Simulation summary

## cubic IrAl (space group Pm-3m, no. 221), free-standing 1.47 nm diameter [100] nanowire, Al19Ir19 per period, 38 atoms in total
r²SCAN results
remark: this method missed its lab check on elements' work functions
electron work function: 4.39 eV

## the gas-phase ion-pair formation e⁻ + NO → N⁺ + O⁻ + e⁻
B2GP-PLYP-D3(BJ)//ωB97X-D3(BJ) results
remark: not checked against measurements
0 K thermochemical limit for the reaction: 19.50 eV

## dissociation of adsorbed C2H4 into adsorbed CH2CH and H on the Al/Ni-terminated NiAl(110) surface
RPBE//rev-vdW-DF2 results
saddle-point energy with respect to the gaseous reactant: 1.20 eV

## bare TiN(100) slab, reaction [C6H6N]* + MoO2Cl2 → Cl* + [C6H6N]MoO2Cl at a full inhibitor layer of aniline (bound by aniline → C6H6N* + ½ H2; 4.5 per nm²), 1.78 nm² surface unit cell, gas-phase pressure of 10 Pa
transition-state theory on r2SCAN+rVV10 results
remark: not checked against measurements; from a constrained structure, not a true saddle; its electronic state is in doubt; the top may be a constrained point on the way into the layer; with estimated vibrations
log10 A (s⁻¹), reaction from the adsorbed state, 400 °C: 12.2
log k (base 10, k in s⁻¹) for the surface reaction from the adsorbed state at 400 °C: 1.4

## In-doped 3C-SiC (F-43m) with 3.12% of the C sites substituted (1.5×10²¹ cm⁻³), regularly spaced neutral dopants, constrained to the pristine r2SCAN cell, no SO coupling
r²SCAN results
remark: not checked against measurements
fraction of the conduction band edge state on indium: 4.8 %
CBM spin splitting (minority − majority): 0.018 eV

## gas-phase reaction Hf(OMe)3(OtBu) → Hf(OH)(OMe)3 + Me2C=CH2
r2SCAN-D4//PBE0-D3(BJ) results
remark: not checked against measurements
Δ‡H at 298 K (one step): 229.3 kJ mol⁻¹

## HfZrO4 (space group Pc), Au migration by the interstitial mechanism, an ordered alloy, path: the lowest for long-range travel along one line, charge +3
PBEsol results
remark: depends on the cell's size; a rival form or path lies close; not checked against measurements
pressure derivative of the migration barrier, dE_m/dP: -2.9 Å3
slope of migration energy vs. tensile biaxial strain in the (001) plane: 191 meV/%
dE_m/dε (uniaxial stress ∥ [100], tensile ε > 0): 84 meV/%

## polar orthorhombic (Pca21) ZrO2 with Y on 6.25% of the cation sites and compensating vacancies on 1.56% of the O sites, (001) film at 0% biaxial strain, one quasi-random Zr30Y2O63 cell, single domain, axis 1 the long one and 3 along the polarization as counted from fluorite
LDA results
remark: not checked against measurements
piezoelectric strain coefficient d33,f of a clamped thin film, normal to the film plane: -4.40 pm/V